rev-vdW-DF2 run on decomposition of adsorbed RuO(CH2CHCHCH2) to adsorbed RuO and adsorbed CH2CHCHCH2 on the Ru(10-15) surface finished: Ru-C distance in the transition state (breaking bond) = 3.27 Å, magnitude of the transition state's imaginary frequency (rigid slab) = 72 cm-1, net Bader charge on the adsorbate in the transition state = -0.77 e, zero-point correction to the forward barrier = -0.02 eV
rev-vdW-DF2 run on reaction Ru(dmbd)* → Ru* + dmbd* on Al/Ru-terminated RuAl(110), dmbd: 2,3-dimethylbutadiene (remark: a much lower path may exist; DFT didn't follow the whole path) finished: Ru-C distance in the transition state (breaking bond) = 2.48 Å, magnitude of the transition state's imaginary frequency (rigid slab) = 12 cm-1, net Bader charge on the adsorbate in the transition state = -1.21 e, zero-point correction to the forward barrier = -0.03 eV